Simulation summary

When Bi3NbO8 [P-1] is calculated with HSE, the theoretical min. direct gap is 2.30 eV.

When LiTa2O4N [Cmcm] is calculated with HSE, the theoretical min. direct gap is 3.98 eV.

We ran HSE on TlSbO3 [P6322] and found that its theoretical min. direct gap is 3.26 eV.

When Ge2MoN4 [P63/mmc] is calculated with HSE, the theoretical min. direct gap is 2.04 eV and the theoretical SOC-corrected band gap is 1.25 eV.

When Mg3B2N4 [I213] is calculated with HSE, the theoretical min. direct gap is 4.96 eV, the density is 2.20 g/cc and the formation energy ΔEcp relative to the most competing phases is 140 meV per atom.

We ran HSE on antiperovskite Sr3SnO [Pm-3m] and found that its theoretical min. direct gap is 0.16 eV.

We ran HSE on Dy15AsO24 [P1] (remark: 4f levels left out) and found that its theoretical min. direct gap is 4.63 eV and its theoretical SOC-corrected band gap is 4.59 eV.

We ran HSE06+D3 on Bi2O(SeO3)(SeO4) [P-1] and found that its theoretical min. direct gap is 4.37 eV, its theoretical SOC-corrected band gap is 3.65 eV, its density is 6.76 g/cc and its formation energy ΔEcp relative to the most competing phases is 34 meV per atom.

When MgAl4As4Te [Pca21] is calculated with HSE, the theoretical min. direct gap is 2.30 eV and the theoretical SOC-corrected band gap is 2.18 eV.

When InN [Pnnm] is calculated with HSE, the theoretical min. direct gap is 0.68 eV. As measured, InN (wurtzite, P63mc) has a band gap of 0.7 eV (298 K, approximate).

When Sr4Sb6O19 [Pn-3] is calculated with HSE, the theoretical min. direct gap is 4.05 eV.

We ran HSE on diopside (CaMgSi2O6) [C2/c] and found that its theoretical min. direct gap is 7.01 eV.